First-principles data

## trigonal AuSbS₂ (P3₁21, #152)
r2SCAN results
shear modulus: 13 GPa
Young's modulus: 33 GPa